With DFT (PBE), we obtain for MgZn2O3 (space group P3m1) (P3m1 configuration, 33% heteroatomic pairs) a volume per atom of 12.3 A^3/atom.